[PET-OMat, Reuss's bound at 300 K (on a structure that the potential relaxed and DFT didn't)] MgHo₃C (Pm3̄m, #221): bulk modulus in the Reuss approximation at 300 K computed with a machine-learned force field = 63 GPa
[r2SCAN] NbTi₂GeC₂ (P6₃/mmc, #194): heat of formation = -0.9 eV atom⁻¹
[r2SCAN] InBi₂Se₄I (R3m, #160): heat of formation = -0.5 eV atom⁻¹
[r2SCAN+D4] LiN₃ (C2/m, #12): cell volume per atom = 11 Å3/atom
[r2SCAN+rVV10] CaSrO₂ (R3̄m, #166): heat of formation = -3.1 eV atom⁻¹
[r2SCAN+rVV10] Fe3Pt2Ga (Cmmm): cell volume per atom = 13 Å3/atom
[r2SCAN with independent particles and HSE06's gap, where absorption reaches 1 per μm] Zn4Ga4Mo3O16 (P63mc): optical absorption edge taken at α = 1 μm⁻¹ = 3.04 eV
[r2SCAN] Sr2CaPd2 (R-3): calculated energy gap = 0.0 eV
[rev-vdW-DF2] BPSe₄ (I222, #23): calculated energy gap = 0.6 eV
[HSE06] YSeF (P4/nmm, #129): calculated energy gap = 1.9 eV
[r2SCAN+rVV10] TaCo₂Te₂ (Pnma, #62): magnetic moment = 0.0 μ_B/atom
[PBEsol] Na₃SbSeS₃ (R3m, #160): magnetic moment = 0.0 μ_B/atom
[HSE06] LiNbO3-type TiZnO₃ (R3c, #161): calculated direct band gap = 4.62 eV [expt.: TiZnO3 (R-3): band gap 3.1 eV]
[PBEsol] RhCuH2 (R-3m): logarithmic average phonon frequency ω_log = 30.5 meV, London penetration depth λL in the clean limit = 42 nm, ξ0 (clean limit) = 278 nm, superconducting gap anisotropy on the Fermi surface = 84 %, twice the first moment of the Eliashberg function α²F(ω) = 1875 meV²
[PBEsol] BiPtLi (F4̄3m, #216): magnetic moment = 0.0 μ_B/atom
[r2SCAN] AgRhS2 (P-31m): calculated energy gap = 0.6 eV
[r2SCAN] WAl₂Ba₂O₈ (P4bm, #100): magnetic moment = 0.0 μ_B/atom
[r2SCAN+rVV10] Y3SbTe3 (Pm-3m): heat of formation = -1.5 eV atom⁻¹
[DD-r2SCANH with spin-orbit coupling] BaI₂ (Fm3̄m, #225): bandgap difference (lowest direct − fundamental, DD-r2SCANH) = 0.00 eV
[HSE06] LaGeBO5 (P31): calculated direct band gap = 6.10 eV
[r2SCAN+rVV10] TlCsI₃ (R3̄, #148): heat of formation = -1.0 eV atom⁻¹
[r2SCAN] Mg3Pd2Hg (P4/mmm): cell volume per atom = 17 Å3/atom
[PBEsol] BeOsYH₆ (F4̄3m, #216): cell volume per atom = 9 Å3/atom
[r2SCAN] CrVO4-type GaPO4 (Cmcm): static relative permittivity = 10 [expt.: GaPO4 (alpha-quartz type, P3121): static permittivity 6.6 (single crystal, along c, 298 K, unclamped, at 1 kHz)]